Computed values

- YCoGe2 in Cmcm, (100) surface, 6.1 Å film: PET-OMat-S (machine-learned potential) surface energy γ 1.2 J m-2